According to DFT-PBEsol, CaAgZn in C2/m has a formation energy of -0.30 eV/atom.